formula  symmetry  case  theory  DOS within ~0.2 eV of E_F [states/eV per atom]
BaYPt₂P₂(11-20) surface  P-3m1, no. 164  thickness t = 6.2 Å  r2SCAN+D3(BJ)-ATM+SOC  0.763